1. KScZr2O6 (space group No. 123), lattice parameters set to KScTi2O6 values: HSE06 theoretical minimum vertical band gap 3.511 eV